Simulation summary

r2SCAN predicts that GaRuO4 (Cmmm, No. 65) has an enthalpy of formation of -1.4 eV per atom.

r2SCAN+rVV10 predicts that In2CrTe6 (P-1, No. 2) has an enthalpy of formation of -0.3 eV per atom.

Experiment gives P4S10 (P-1) a formation enthalpy of -364 kJ/mol, or -0.269 eV/atom (298 K). rVV10 predicts that P2S5 (C2, No. 5) has an enthalpy of formation of -0.1 eV per atom.

r2SCAN gives NaCaYTe3 (P3m1) an enthalpy of formation of -1.6 eV per atom.

r2SCAN gives Al6B (R-3m, No. 166) an enthalpy of formation of 0.0 eV per atom.

r2SCAN+U+rVV10 gives Y2CoSnO6 (R3, No. 146) an enthalpy of formation of -2.8 eV per atom.

r2SCAN gives FeAlB (I4_1/amd, No. 141) an enthalpy of formation of -0.2 eV per atom.

r2SCAN predicts that MnRu3Si4 (P2_1, No. 4) has an enthalpy of formation of -0.6 eV per atom.

r2SCAN gives LiTl3Lu2Cd3Zn3Mn2S13 (P3m1) an enthalpy of formation of -1.1 eV per atom.

r2SCAN+U gives TiW2O6 (Pmn2_1, No. 31) an enthalpy of formation of -2.4 eV per atom.

r2SCAN predicts that LiFe2Al (I4/mmm, No. 139) has an enthalpy of formation of 0.0 eV per atom.

r2SCAN predicts that Nb5Co3 (P4/mmm, No. 123) has an enthalpy of formation of -0.1 eV per atom.